Calculated properties

According to r2SCAN, LaSeS (space group P4/nmm, #129) has a width of the photon-energy range with hyperbolic dispersion of 1.84 eV and an average interband ε₂ between 800 and 2500 nm of 0.30.